## rock-salt TaC
DFT-r2SCAN results
orientation-averaged linear CTE (100 K): 3.5 ppm/°C
orientation-averaged linear CTE (200 K): 5.0 ppm/°C
orientation-averaged linear CTE (300 K): 6.0 ppm/°C
orientation-averaged linear CTE (400 K): 6.6 ppm/°C
orientation-averaged linear CTE (500 K): 6.9 ppm/°C
orientation-averaged linear CTE (700 K): 7.2 ppm/°C
experimental value: linear thermal expansion coefficient = 6.29 10⁻⁶/K (293 to 1373 K)